DFT (PBEsol) gives As substituting for Sn in Sn2TiO4 [P42/mbc] (1 in 8) (remark: doubtful) a total magnetic moment per cell of 0.933 μB.
r²SCAN+D3(BJ)-ATM predicts that a neutral S vacancy (site 8 of 8) in Hf2ZrTiS8 [P3m1] (36-atom cell) (remark: doubtful: the moment doesn't fit the electron count, so bands are partly filled on this k-mesh) has a total magnetic moment per cell of 1.609 μB and a highest spin magnetic moment among all atomic sites of 0.190 μB.